First-principles data

At the r²SCAN level, orthorhombic LaAlO₃ in No. 63 shows an energy offset between the first and second valence bands of 0.04 eV.

At the r²SCAN level, rhombohedral La₂(CN₂)₃ in No. 167 shows an energy offset between the first and second valence bands of 0.00 eV.